| Formula | Case | Method | ∠(C–Cr–P)_max [°] |
|---|---|---|---|
| gaseous Cr(CO)4(PMe3) | name: tetracarbonyl(trimethylphosphine)chromium | ωB97X-D3(BJ) | 178 |